Simulation summary

MACE-MPA-0 (machine-learned potential) gives a neutral Ag vacancy in Sc4Pd2AgGa (space group R-3m) (32-atom cell, from the pure elements) a formation energy E_f of 1.02 eV. SCAN+rVV10 gives the neutral Ta vacancy (9-fold site) in T2-Ta5B2Si (32 atoms per supercell, pure elements as reference) (remark: doubtful: it includes the strain energy of another functional's geometry) a formation energy E_f of 4.81 eV.